Calculated properties

Task: estimate the r2SCAN meta-GGA result for interstitial hydrogen next to an oxygen self-interstitial in polar orthorhombic hafnium oxide in Pca2$_1$ (charge +1, at a 3-fold site of O, C1 symmetry, local vibrational mode: the 2nd highest of 4, mainly a stretch of O-O) (remark: its lab check passed, but had no case like this; the structure may be metastable in r2SCAN).
Answer: isotope shift of the harmonic wavenumber (¹⁸O in place of ¹⁶O at the defect's O) -25.4 cm-1 and isotope shift of the harmonic wavenumber (¹⁸O in place of ¹⁶O at an O 1.45 Å from the defect's O) -28.9 cm-1

Task: estimate the r2SCAN meta-GGA result for a Ga atom (neighbours O at 1.84, 1.84 and 1.84 Å; H at 1.65 Å; nearest metal Zn at 3.09 Å; 1.65 Å from the defect) at an O vacancy holding one H (charge -1; as H on metal; the missing O was bonded to 2 Ga and 1 Zn; nearest metals Ga at 1.8 Å, Zn at 1.9 Å, Ga at 2.7 Å, Ga at 3.1 Å and Ga at 3.4 Å) in amorphous phase of In-Ga-Zn-O with 1:1:4 cation stoichiometry (remark: such values missed their lab check; a learned potential made the glass; it may ionize in a larger cell; metals trap two of the electrons, and in HSE06 such forms are almost never as stable as charge +1).
Answer: quadrupole coupling C_Q of ⁷¹Ga 13.1 MHz and field-gradient asymmetry η 0.86

Task: estimate the r2SCAN+rVV10 result for a theta-Al$_2$O$_3$ (100) slab model (space group C2/m, 8 cation layers, no substrate) (clean slab, indexed to a 11.8 × 2.9 × 5.6 Å bulk cell) (remark: not checked against measurements).
Answer: mean bond length of O bound to 3 cations (at the surface) 1.87 Å and mean Bader charge of O bound to 3 cations (at the surface) -1.66 e

Q: What does ωB97M-V/C-PCM//B3LYP-D4 give for bond-breaking attack by aqueous F⁻, with NH$_4$⁺ present, on the Si–O bond of the low-k SiOCH model cluster Si(OSiH$_3$)$_2$(CH$_3$)–OSiH$_3$ (explicit solvation by 3 extra waters, 1 molar etchant in preassociated form, associative channel) (remark: this method missed its lab check)?
A: The Gibbs energy of the reactant complex relative to the separated reactants (25 °C) is 42.4 kJ/mol, the Gibbs energy of the first transition state relative to the separated reactants (Si-F forms, 25 °C) is 57.4 kJ/mol, the Gibbs energy of the intermediate relative to the separated reactants (adduct, 25 °C) is 51.2 kJ/mol, the Gibbs energy of the second transition state relative to the separated reactants (Si-O breaks, 25 °C) is 81.8 kJ/mol and the Gibbs energy of the product complex relative to the separated reactants (25 °C) is 64.5 kJ/mol.

Task: estimate the PBE0-D3(BJ) result for gaseous SiI2(CH3)2.
Answer: C-H distance 1.09 Å, Si-C distance 1.86 Å and Si-I distance 2.45 Å

Q: What does HSE06 on r2SCAN geometries give for an O atom (bonded to 3 In and 1 Ga; to 2 In and 1 Ga without the defect; 3.93 Å from the defect) at interstitial H (charge +1; as a hydroxyl; nearest metals In at 2.5 Å, In at 2.6 Å, In at 2.8 Å, In at 2.9 Å and In at 2.9 Å) in amorphous phase of In-Ga-Zn-O with 10:1:1 cation stoichiometry (remark: such values missed their lab check; a learned potential made the glass; the structure isn't a minimum in HSE06; includes a lasting rearrangement of the glass)?
A: The quadrupole coupling C_Q of ¹⁷O is 2.73 MHz.

Task: estimate the optB88-vdW on rev-vdW-DF2 geometries result for an ordered monolayer of the thiol C6HF5S (R-SH → RS* + ½ H2, R = pentafluorophenyl) on bare (111)-oriented gold surface (molecules packed at 3.92 per nm², 2 to a cell) (remark: not checked against measurements; without the metal adatoms that real thiolates bind; without the herringbone reconstruction).
Answer: reaction energy per molecule (from the uncoated surface and the gas, negative if favourable) -0.78 eV

Q: What does r2SCAN with HSE06 band edges give for substitutional indium on the calcium site in fluorite calcium fluoride (remark: the host's gap may be too narrow; this method missed its lab check)?
A: The transition level above valence band (+1/-1) is 6.16 eV and the transition level below conduction band (+1/-1) is 3.29 eV.